| formula | space group | system | functional | remark | result |
|---|---|---|---|---|---|
| S | #154 | +3% (11$\bar{2}$0) biaxial strain | evGW@r²SCAN | - | calculated E$_g$^dir 4.475 eV |
| RuAgCo | Pmm2 | - | PET-OMat-S (machine-learned potential) | - | volume per atom 14.3 Å³/atom |
| magnesium iridium oxide (Mg$_3$IrO$_6$) | #148 | +1% (0001) biaxial strain | DFT-LDA | - | average DOS within approximately ±0.4 eV of the Fermi level 0.615 states/eV per atom |
| C$_{20}$H$_8$O$_2$ | #14 | - | AK13 | doubtful | harmonic average of the effective mass of holes over crystal directions 5.719 m0 |
| barium lanthanum titanium oxide (BaLaTi$_2$O$_6$) | #123 | - | SCAN | doubtful: it includes the strain energy of another functional's geometry | ΔE$_f$ -3.58 eV per atom |
| La$_4$FeCuCo$_2$Ge$_8$ | #8 | - | MS-B86bl | - | average DOS within approximately ±0.4 eV of the Fermi level 0.516 states/eV per atom |
| HfSc$_2$Ga$_4$ intermetallic | #71 | - | GGA-PBEsol | - | ΔE$_f$ -0.54 eV per atom |
| Cr$_2$Rh$_3$ intermetallic | #139 | - | MS0 | - | average DOS within approximately ±0.2 eV of the Fermi level 0.829 states/eV per atom |